Calculated properties

r²SCAN predicts that NbRh in Amm2, no. 38 has a Bader partial charge averaged over Nb sites of 1.09 e and a Bader partial charge averaged over Rh sites of -1.09 e. r²SCAN predicts that TiVAl2 in P4/mmm has a Bader partial charge averaged over Ti sites of 0.73 e, a Bader partial charge averaged over V sites of 0.25 e and a Bader partial charge averaged over Al sites of -0.49 e. r2SCAN+rVV10 predicts that F<sub>6</sub>Ge<sub>2</sub>Sr in C2/m, no. 12 has a Bader partial charge averaged over Sr sites of 1.76 e, a Bader partial charge averaged over Ge sites of 1.48 e and a Bader partial charge averaged over F sites of -0.79 e. r2SCAN+U predicts that Ag<sub>2</sub>Mn<sub>3</sub>O<sub>14</sub>P<sub>4</sub> in P-1, no. 2 has a Bader partial charge averaged over Ag sites of 0.72 e, a Bader partial charge averaged over Mn sites of 1.62 e, a Bader partial charge averaged over P sites of 3.88 e and a Bader partial charge averaged over O sites of -1.56 e.